Simulation summary

[DFT-LDA] tetragonal In₅Sn₃ (space group P4/mmm): formation energy = 0.01 eV per atom
[hybrid DFT (HSE06)] orthorhombic Ag₃Sn (space group Imm2): density of states within about 0.2 eV of the Fermi level = 0.248 states/eV per atom, mean Fermi velocity = 11.13 10⁵ m/s